Calculations on Ca2Ni4Sn3Zn (P-4m2, no. 115) with DFT-r2SCAN yield an interband ε2 (0.5 eV) of 76, an interband ε2 (0.75 eV) of 39, an interband ε2 (1 eV) of 26, an interband ε2 (1.25 eV) of 17, an interband ε2 (1.5 eV) of 16 and an interband ε2 (2 eV) of 11. Calculations on Cu6Y2Zn (P-3m1, no. 164) with DFT-r2SCAN yield a plasma frequency of 4.73 eV, a rms Fermi velocity of 5.34 ×10⁵ m/s, a resistivity times mean free path of 12.9 ×10⁻¹⁶ Ω m², a lowest plasma frequency of 4.54 eV, a highest plasma frequency of 4.81 eV and a resistivity times mean free path along best axis of 12.8 ×10⁻¹⁶ Ω m². With r2SCAN+rVV10 shifted to the HSE06 gap, we obtain for KPHSe3 (C2/m) a refractive index at 589 nm (along b) of 2.49, a refractive index at 589 nm (perpendicular to the ab plane) of 2.59 and a refractive index at 589 nm (along a) of 2.64. Calculations on AgIn3La3 (C2/m, no. 12) with DFT-r2SCAN yield a states at the Fermi level of 0.61 per eV per atom. With DFT-r2SCAN, we obtain for CrCuMnS4 (Imma, no. 74) an elastic constant (C11) of 151 GPa, an elastic constant (C12) of 55.8 GPa, an elastic constant (C13) of 67.6 GPa, an elastic constant (C22) of 155 GPa, an elastic constant (C23) of 69.9 GPa and an elastic constant (C33) of 144 GPa. With r2SCAN+U, we obtain for Co3F11Li4O (P1, no. 1) an electron density of states mass of 12 m_e, an effective density of conduction states at 300 K of 1.1e+21 per cm³, a distance to the next conduction band of its spin of 0.25 eV, a distance to the conduction bottom of the other spin of 0.59 eV, a hole mass of 19 m_e and a hole density of states mass of 11 m_e. Calculations on GeNi6Pt5 (Immm, no. 71) with DFT-r2SCAN yield a mean Bader basin volume (Ni) of 10.1 Å³, a mean Bader basin volume (Pt) of 16.5 Å³ and a mean Bader basin volume (Ge) of 12.4 Å³. Calculations on Ba2CaO6Pu (C2/m, no. 12) with r2SCAN+U yield a field gradient Vzz (Ba) of -5.82 ×10²¹ V/m², a field gradient's asymmetry (Ba) of 0.70, a quadrupole coupling size (Ba) of 33.2 MHz, a highest NQR line (Ba) of 17.9 MHz, a field gradient Vzz (Ca) of -0.62 ×10²¹ V/m² and a field gradient's asymmetry (Ca) of 0.43. Calculations on AlOSc2Zr (P4/mmm, no. 123) with DFT-r2SCAN yield an energy of formation of -1.48 eV per atom. With DFT-r2SCAN, we obtain for Ag2Ba2F2SeTe (P4mm, no. 99) a gap slope with pressure of 61.2 meV/GPa, a calculated gap slope with log volume of -2.95 eV, a calculated least direct gap slope with log volume of -2.95 eV and a hydrostatic bulk modulus of 48.2 GPa. Calculations on F6SrVZn (P312, no. 149) with r2SCAN+U yield a site moments (V) of 2.28 μB. With r2SCAN shifted to the HSE06 gap, we obtain for Gd2O6W (P212121, no. 19) a refractive index at 589 nm (along a) of 2.18, a refractive index at 589 nm (along b) of 2.14 and a refractive index at 589 nm (along c) of 2.15. With r2SCAN+rVV10, we obtain for CrSe3Si (R-3, no. 148) a distance to the next valence band of its spin of 0.00 eV. With DFT-r2SCAN, we obtain for Hf3AlB8 (P6/mmm) a resistivity times mean free path along worst axis of 31.4 ×10⁻¹⁶ Ω m². With DFT-r2SCAN, we obtain for BiCeO2Y (I4mm, no. 107) a spin polarisation of current of -27 %. With DFT-r2SCAN, we obtain for Co2Mg3Sc4 (P2/m, no. 10) a plasma frequency of 2.32 eV, a rms Fermi velocity of 2.43 ×10⁵ m/s, a resistivity times mean free path of 24.4 ×10⁻¹⁶ Ω m², a lowest plasma frequency of 1.79 eV, a highest plasma frequency of 2.93 eV and a resistivity times mean free path along best axis of 17.3 ×10⁻¹⁶ Ω m².